Simulation summary

Formula  Case  Functional  Remark  Result
α-cristobalite SiO₂(101) surface with 4.9 F atoms per nm²  recoil ejection of SiF from the surface, outward momentum normal to the surface imparted to the entire SiF moiety, attached via 3 Si–O bonds with its Si lying 1.45 Å beneath the topmost atom, 1.63 nm² simulation cell, 0 K  HSE06 on r2SCAN geometries  not checked against measurements  frozen-fragment dissociation energy for loss of neutral SiF 16.02 eV
structurally rearranged model of a-Si₃N₄ with F and NH species  recoil ejection of N from the surface, momentum imparted along the outward normal to N lying 1.35 Å below the uppermost atom and held to the surface by 3 N-Si bonds, 1.16 nm² surface cell at 0 K  r2SCAN  not checked against measurements; a learned potential made the glass  energy cost of removing a neutral nitrogen atom with all atomic positions fixed 9.56 eV
OH/H-terminated Si(100)-(2×1) (one of each per dimer, all OH on the same side of the row) after replacement of 3.4 OH per nm² by Cl  recoil ejection of Cl from the surface, Cl recoil perpendicular to and away from the surface, outermost site, 1 Cl–Si surface bond, cell area 1.18 nm², 0 K  PBEsol on r2SCAN geometries  the same calculation in r2SCAN missed its lab check on differences between elements' cohesive energies  energy cost of removing a neutral chlorine atom with all atomic positions fixed 4.38 eV
fluorinated monoclinic HfO2(001), with 7.6 bridging F per nm²  recoil ejection of HfF from the surface, kick along the outward normal to the group HfF as a whole with ligands that it shared with its neighbours, which has 4 Hf-O, 1 Hf-F and 1 F-Hf bonds to the surface and whose Hf lies 1.13 Å below the highest atom, 1.06 nm² cell at 0 K  HSE06 on r2SCAN geometries  not checked against measurements  frozen-fragment dissociation energy for loss of neutral HfF 20.53 eV
HCl-modified H:Si₀.₅Ge₀.₅(100)-(2×1) (3.3 added HCl/nm², originally one H per dimer atom)  recoil ejection of GeH2 from the surface, recoil group: whole GeH₂, direction: outward normal, Ge-Ge bonds to surface: 2, depth of group's Ge below highest atom: 3.37 Å, cell: 1.22 nm², temperature: 0 K  HSE06 on r2SCAN geometries  not checked against measurements  frozen-fragment dissociation energy for loss of neutral GeH₂ 4.23 eV